First-principles data

crystal, case, theory, remark, nearest-neighbor Au–As distance [Å], k_stretch(Au–As) for the nearest As [eV/Å²], distance from Au to each of its 2nd to 4th closest As neighbours [Å], Au–As stretching force constant for the 2nd to 4th nearest As atoms [eV/Å²]
indium arsenide, "gold-on-indium substitution, neutral defect with 2 unpaired electrons", HSE06, "from a small supercell, whose images affect the defect strongly", 2.54, 4.0, 2.55, 3.3